Computed values

Bi4GaSr4 in P42/nmc, #137 / r2SCAN+rVV10 / ρλ product along the least favorable axis: 52.7 ×10⁻¹⁶ Ω m²